Calculated properties

compound; symmetry; case; theory; remark; calculated minimum vertical band gap [eV]
TiSn2S2Se4; P3m1; -1% uniaxial strain along [11-20]; HSEsol; doubtful: the step to a band edge, which was taken from another method's bands, may not hold here; 0.755